| compound | symmetry | functional | discrepancy between the Co d states below the Fermi level and those of Pd [eV] |
|---|---|---|---|
| ZrCo₆Ga₆ | Immm, No. 71 | r²SCAN | 0.28 |
| TiCo₆Ge₆ | P6/mmm, No. 191 | r²SCAN | 0.46 |